DFT results

## Al2Mo3Ta3C4 (space group P3m1, no. 156)
PBEsol results
N(E) within ~0.4 eV of EF: 0.572 states/eV per atom
arithmetic mean of the Voigt and Reuss shear moduli: 126.8 GPa
E_Hill: 321.7 GPa
elastic constant C11: 383.9 GPa
elastic constant C12: 165.2 GPa
elastic constant C13: 151.5 GPa

## Sc2HfIr3 (space group P2/m)
SG4 results
N(E) within ~0.4 eV of EF: 0.408 states/eV per atom

## Al5GaN3As3 (space group P3m1, no. 156)
PBEsol+D3(BJ) results
N(E) within ~0.4 eV of EF: 0.096 states/eV per atom

## PdNi3V2 (space group Pmm2, no. 25)
LDA results
N(E) within ~0.4 eV of EF: 0.874 states/eV per atom

## WNi3 (space group R-3m)
OFR2 results
N(E) within ~0.4 eV of EF: 1.333 states/eV per atom
DOS spin polarization near EF: 32.81 %
largest single-site spin moment (m_max): 0.726 μ_B

## PdCd2Ga (space group Fmmm)
HISS results
N(E) within ~0.4 eV of EF: 0.248 states/eV per atom

## WPbO3 (space group Pm-3m, no. 221)
AM05 results
N(E) within ~0.4 eV of EF: 0.404 states/eV per atom

## VCu2S4 (space group P-42m, no. 111)
rev-vdW-DF2 results
N(E) within ~0.4 eV of EF: 0.646 states/eV per atom

## Sn3Ge3Pb2 (space group R3m, no. 160)
HSE06 results
N(E) within ~0.4 eV of EF: 0.091 states/eV per atom

## Mn2FeGe3 (space group Cmmm)
PBEsol results
N(E) within ~0.4 eV of EF: 0.550 states/eV per atom
DOS spin polarization near EF: -19.43 %
largest single-site spin moment (m_max): 1.940 μ_B

## Mg3Sn3S2Se4 (space group P-3m1)
r2SCAN results
N(E) within ~0.4 eV of EF: 0.099 states/eV per atom

## CrCu3 (space group Pm-3m)
OFR2 results
N(E) within ~0.4 eV of EF: 0.443 states/eV per atom
largest single-site spin moment (m_max): 3.517 μ_B

## AgSO4 (silver(II) sulfate) (space group P-1, no. 2), (010) biaxial strain, ε = -3%
r2SCAN results
N(E) within ~0.4 eV of EF: 0.319 states/eV per atom
strain energy per atom: 3.444 meV/atom
mean in-plane normal stress in the tension-positive convention: -1.420 GPa

## MoWNbO9 (space group P3m1, no. 156)
PBEsol results
N(E) within ~0.4 eV of EF: 0.420 states/eV per atom
largest single-site spin moment (m_max): 0.012 μ_B

## C2V3Mo (space group P-3m1)
OFR2 results
N(E) within ~0.4 eV of EF: 0.540 states/eV per atom
ΔH_mix relative to CV2 (P-3m1) and CMo2 (P-3m1): -16.00 meV/atom

## Rh2Ba2Si5Ge (space group Amm2, no. 38)
LAK results
N(E) within ~0.4 eV of EF: 0.374 states/eV per atom

## PbSnRh10 (space group C2/m, no. 12)
PBEsol results
N(E) within ~0.4 eV of EF: 1.230 states/eV per atom

## Al8CoFeMn2 (space group I4/mmm, no. 139)
SOGGA results
N(E) within ~0.4 eV of EF: 0.541 states/eV per atom
DOS spin polarization near EF: -27.37 %
highest phonon frequency at q = 0 for the cell used in the calculation: 443.8 cm⁻¹
largest single-site spin moment (m_max): 1.023 μ_B

## V4Ta2ZrHfGe4 (space group I4mm, no. 107)
SCAN results
N(E) within ~0.4 eV of EF: 0.436 states/eV per atom

## TiNbB4 (space group Pmmm), 1 + 1 superlattice
rVV10 results
N(E) within ~0.4 eV of EF: 0.264 states/eV per atom

## HfTi3Ga4Sb4 (space group I4mm)
r2SCAN+rVV10 results
N(E) within ~0.4 eV of EF: 0.731 states/eV per atom

## Al3NiCoRu (space group P4mm, no. 99)
HSE06 results
N(E) within ~0.4 eV of EF: 0.216 states/eV per atom

## Eu4O4SeS (space group C2/m)
MVS results
N(E) within ~0.4 eV of EF: 0.623 states/eV per atom
DOS spin polarization near EF: 96.15 %
largest single-site spin moment (m_max): 5.995 μ_B

## Y6AsPSe4 (space group C2/m, no. 12)
AM05 results
N(E) within ~0.4 eV of EF: 0.418 states/eV per atom

## Mg3MoW2Rh6 (space group Cmmm)
PBEsol results
N(E) within ~0.4 eV of EF: 0.600 states/eV per atom
arithmetic mean of the Voigt and Reuss shear moduli: 100.4 GPa
E_Hill: 253.5 GPa
highest phonon frequency at q = 0 for the cell used in the calculation: 334.3 cm⁻¹
ΔH_mix relative to MgWRh2 (P4/mmm) and MgMoRh2 (P4/mmm): -2.552 meV/atom
Hill-averaged Poisson ratio: 0.262

## GaAlIn2As4 (space group P2/m)
r2SCAN results
N(E) within ~0.4 eV of EF: 0.340 states/eV per atom
highest phonon frequency at q = 0 for the cell used in the calculation: 267.6 cm⁻¹

## InSc2YN (space group P4/mmm, no. 123)
HSE06 results
N(E) within ~0.4 eV of EF: 0.404 states/eV per atom

## Ni6Pt2PdMn3 (space group C2/m, no. 12)
r2SCAN results
N(E) within ~0.4 eV of EF: 0.636 states/eV per atom
DOS spin polarization near EF: -29.46 %
highest phonon frequency at q = 0 for the cell used in the calculation: 276.1 cm⁻¹
largest single-site spin moment (m_max): 3.842 μ_B
ΔH_mix relative to MnPtNi2 (P4/mmm) and MnPdNi2 (P4/mmm): -1.798 meV/atom

## Zn2HgSnS4 (space group Pmm2)
AM05 results
N(E) within ~0.4 eV of EF: 0.172 states/eV per atom

## AgCuCa10 (space group I4/mmm, no. 139), (110) biaxial strain, ε = -1.2%
LDA results
N(E) within ~0.4 eV of EF: 1.030 states/eV per atom
strain energy per atom: 1.205 meV/atom
mean in-plane normal stress in the tension-positive convention: -0.617 GPa

## Pb6S5 (space group C2/m, no. 12), (001) biaxial strain, ε = +1%
PBEsol results
N(E) within ~0.4 eV of EF: 0.206 states/eV per atom
strain energy per atom: 0.696 meV/atom
mean in-plane normal stress in the tension-positive convention: 0.409 GPa

## rock-salt yttrium monosulfide (space group Fm-3m, no. 225)
mBEEF results
N(E) within ~0.4 eV of EF: 0.434 states/eV per atom